Calculated properties

Compound	Symmetry	System	Functional	Harmonic mean of the directional hole effective masses [m0]
MgSSeZn	P3m1, no. 156	at 6 GPa	GLLB-SC	0.452